With rev-vdW-DF2, we obtain for the band of the symmetric Si-H stretch of SiH2 bonded to C and Ge (one mode per cell) at the reacting site after the step SiH3CH3(g) → SiH2CH3* + H* (at neighbouring atoms of two dimers in one row (bare Si and bare Ge)) on clean Si(001)-2×1 (2.4 nm² cell) (remark: the product may have lower forms) an average length of the bonds undergoing the stretching vibration of 1.497 Å.

With rev-vdW-DF2, we obtain for the band of the antisymmetric Hf-Cl stretch of Cl bonded to Hf (one mode per cell) at the reacting site before the step O-HfCl3* + H2S → O-HfCl2(SH)* + HCl (earlier: HfCl4 binds at O-H and loses Cl as HCl) on hydroxylated (101) face of α-cristobalite SiO$_{2}$ with 4.9 OH nm⁻² present as single silanols (1.6 nm² surface cell) an average length of the bonds undergoing the stretching vibration of 2.373 Å.